crystal, system, theory, remark, Al 2p3/2 binding energy shift relative to the substrate peak [eV], initial-state part of BE(Al 2p3/2) − BE(substrate Al 2p3/2) [eV], core-hole screening contribution to the Al 2p3/2 BE shift relative to the substrate signal [eV]
clean (0001)-oriented α-Al2O3 surface, "Al atom (bonded to 3 Cl, and to 3 O of the surface) of intact adsorbed AlCl3, surface coverage 0.73 nm⁻²", r2SCAN ΔSCF on r2SCAN+rVV10 geometries, "its lab check passed, but had no case like this", 2.00, 2.01, -0.01